[r²SCAN] amorphous InGaZnO₄ (a-InGaZnO₄), O atom (bonded to 2 In and 1 Ga; 3.39 Å from the defect) at interstitial H (charge -1; as H on metal; nearest metals In at 2.1 Å, In at 2.1 Å, Zn at 2.7 Å, Ga at 2.7 Å and In at 2.7 Å) (remark: such values missed their lab check; a learned potential made the glass; usually not the lowest form at this charge): nuclear quadrupole coupling constant C_Q of ¹⁷O = -4.02 MHz, ηQ = 0.77
[HSE06 on r²SCAN geometries] amorphous Ga-Zn oxide (Ga:Zn = 1:2), O atom (bonded to 3 Ga at 1.87 to 1.96 Å), defect-free, quenched sample 1 (remark: such values missed their lab check; a learned potential made the glass): nuclear quadrupole coupling constant C_Q of ¹⁷O = 6.21 MHz